DFT results

crystal; case; method; remark; result
H-phase CSTi2; after r2SCAN structural relaxation; DFT-PBEsol; -; average Fermi velocity 4.32 ×10⁵ m/s
amorphous phase of In-Ga-Zn-O with 1:3:2 cation stoichiometry; "O atom (neighbours Ga at 1.80 Å (which has 4 O), Zn at 1.94 Å (5 O), Zn at 1.95 Å (4 O); 2.33 Å from the defect) at interstitial H (charge 0; as H on metal; nearest metals Zn at 1.9 Å, Zn at 2.5 Å, Ga at 2.5 Å, Zn at 2.7 Å and Ga at 3.0 Å)"; DFT (r2SCAN); "a learned potential made the glass; the structure isn't a minimum in HSE06; this form is never the stable one in HSE06"; "s-orbital spin population in the atom's PAW sphere 0.003 electrons; n_p↑ − n_p↓ within the atomic PAW sphere 0.098 electrons"
Sr-doped wurtzite ZnO with Sr on 8.33% of cation sites; stress-free, Zn44Sr4O48 SQS supercell, one configuration; r2SCAN+rVV10; -; "mean BEC of Zn perpendicular to c 2.07 e; mean c-axis Born effective charge of Zn 2.12 e; mean BEC of Sr perpendicular to c 2.40 e; mean c-axis Born effective charge of Sr 2.46 e; mean BEC of O perpendicular to c -2.10 e; mean c-axis Born effective charge of O -2.15 e"
a-InGaZnO4 cooled at a rate of 270 × 10¹² K/s; "O atom (bonded to 3 In and 1 Zn; 2.86 Å from the defect) at an O vacancy holding one H (charge -1; as H on metal; the missing O was bonded to 2 In and 2 Zn; nearest metals Zn at 1.8 Å, In at 2.1 Å, Zn at 2.1 Å, In at 2.4 Å and Ga at 3.3 Å)"; LAK on r2SCAN geometries; "such values missed their lab check; a learned potential made the glass; it may ionize in a larger cell; metals trap two of the electrons, and in HSE06 such forms are almost never as stable as charge +1"; ¹⁷O quadrupole coupling constant (C_Q) -1.27 MHz